DFT results

Compound & Space group & System & Method & Remark & Surface energy γ [J/m²] & experimental value \\
\hline
KInTe (potassium indium telluride) & Pnma, orthorhombic & (001) face & r2SCAN meta-GGA & perhaps lowered by a distortion & 0.23 & - \\
TiRhBi & F-43m & (100) surface & r2SCAN meta-GGA & may be polar & 1.72 & - \\
Cd3Li2GeTe3Se3 & P1, triclinic & (010) face & r2SCAN meta-GGA & - & 0.24 & - \\
CaIrO3-type Al2O3 & Cmcm & (023) surface & r2SCAN meta-GGA & perhaps lowered by a distortion & 0.80 & Al2O3 (phase not stated): mean surface energy 0.905 J/m² (face) \\